First-principles data

We ran r2SCAN+rVV10 on the (20-1) surface of 1T'-TaTe2 (C2/m) and found that its surface energy is 0.2 J/m2.
We ran r2SCAN on the PuNi3-type YIr3(10-14) surface and found that its surface energy is 2.2 J/m2.